Calculated properties

Calculations on Sn on Ga's site next to interstitial O in InGaZnO4 [P2/m] (Ga and Zn ordered in rows, charge 0, spin 1/2, about C1 symmetry, nucleus: Ga with 5 O at 1.84 to 2.06 Å, 1.84 Å from the atom with the most spin) with PBEsol on HSE06 geometries (remark: this charge is never the stable one; the isotropic part lacks core polarization) yield an isotropic ⁶⁹Ga hyperfine coupling a of -44.5 MHz and an axial ⁶⁹Ga hyperfine coupling b (A∥ = a + 2b) of 4.69 MHz.
Calculations on the gas-phase dissociative electron attachment e⁻ + SiH3Cl → SiH3 + Cl⁻ with ωB97M-V//ωB97X-D3(BJ) (remark: not checked against measurements) yield a thermochemical threshold energy at 0 K of 1.11 eV.
With HSE06//r2SCAN+rVV10, we obtain for the reaction O(surface) + H2S(g) → S(surface) + H2O(g) on initially bare anatase TiO2(101), after replacing 3.4 O per nm² by S (1.16 nm² cell) (remark: not checked against measurements) a mean reaction energy (from zero up to this coverage) of 0.24 eV and a mean reaction energy (from 2.6 per nm² up to this coverage) of 0.31 eV.
Calculations on the gas-phase reaction SiMe3(OMe) + H2O → SiMe2(OH)(OMe) + CH4 with PBE0-D3(BJ) yield a reaction enthalpy at 298 K of -106.3 kJ/mol and a reaction entropy at 298 K and 1 bar of -7 J/(mol K).
Calculations on strontium-doped tetragonal HfO<sub>2</sub> (space group P42/nmc) with Sr on 3.12% of its cation sites and compensating vacancies on 1.56% of its O sites (coherent with the (111) plane of the polar phase at -3% biaxial strain, in its own most stable orientation, one SQS supercell (Hf<sub>31</sub>SrO<sub>63</sub>)) with HSE06 on r2SCAN+rVV10 geometries (remark: the same calculation in r2SCAN+rVV10 missed its lab check; the tetragonal cell is distorted, and is tetragonal only on average) yield an energy relative to the polar Pca21 film of -21.3 meV per formula unit.
With detailed balance with unit sticking on r2SCAN+rVV10//rev-vdW-DF2, we obtain for HCl adsorbed on the Al/Rh-terminated RhAl(110) surface (remark: the same calculation in rev-vdW-DF2 missed its lab check on binding energies; some starts fell apart, so it may be short-lived) a log10 of the desorption rate constant in s⁻¹ (200 °C) of 11.2, a log10 of the desorption rate constant in s⁻¹ (300 °C) of 11.6 and a log10 of the desorption rate constant in s⁻¹ (400 °C) of 11.8.
With optB88-vdW, we obtain for MoS2 [P63/mmc] (2H polytype, in tension along [2-1-10], other stresses relaxed) a true tensile stress (at 1% tensile strain) of 1.88 GPa, a true tensile stress (at 2.5% tensile strain) of 4.44 GPa, a true tensile stress (at 5% tensile strain) of 8.02 GPa, a true tensile stress (at 7.5% tensile strain) of 10.8 GPa, a true tensile stress (at 10% tensile strain) of 13.0 GPa and a true tensile stress (at 12.5% tensile strain) of 14.6 GPa.
Calculations on the gas-phase dissociative ionization e⁻ + ZnEt2(NCMe) → ZnEt2⁺ + MeCN + 2 e⁻ (NCMe: acetonitrile) with ωB97M-V//ωB97X-D3(BJ) (remark: not checked against measurements) yield a thermochemical threshold energy at 0 K of 8.41 eV.
With DFT (PBEsol), we obtain for Al<sub>2</sub>O<sub>3</sub> [R-3c] (corundum lattice, compressive loading in the [2-1-10] direction, remaining stresses relaxed to zero) (remark: not checked against measurements) an ideal compressive strength (first peak of the true stress) of 41.7 GPa and an engineering compressive strain at the peak stress of 13 %.
With PBEsol on r2SCAN+rVV10 geometries, we obtain for a free-standing (001) film of 4 cation layers cut from monoclinic (P21/c) ZrO2 (with 2 × (O replaced by 2 F) on each face per 27 Å² cell) (remark: not checked against measurements) a surface energy (mean of both faces, relative to the crystal and free HF and H2O at 0 K) of -0.91 J/m², an energy relative to the bulk monoclinic (P21/c) phase and free HF and H2O at 0 K of -382.6 meV per cation, an energy change from the bare film (per O replaced by 2 F, taking up HF and giving off H2O, negative if favorable) of -2.040 eV and a magnitude of the difference between its faces' vacuum levels of 0.01 eV.
Calculations on SiHCl/ScSi(010) (Sc/Si-terminated, axis convention c < a < b) with optB88-vdW//rev-vdW-DF2 (remark: the same calculation in rev-vdW-DF2 missed its lab check; some starts fell apart, so it may be short-lived) yield a formation energy (against SiH4(g), HCl(g) and H2(g)) of -1.66 eV.
With optB88-vdW//r2SCAN+rVV10, we obtain for the reaction SiMe3(NHSiMe3) → SiMe3* + NHSiMe3* (SiMe3(NHSiMe3) = hexamethyldisilazane) on amorphous HfO<sub>2</sub> with 6.7 OH/nm² (supercell area of 1.19 nm²) (remark: r2SCAN+rVV10 missed its lab check on barriers; one patch of a glass that a learned potential made) an activation barrier (from the adsorbed state) of 1.27 eV and a transition-state energy (relative to the separated reactants) of 0.06 eV.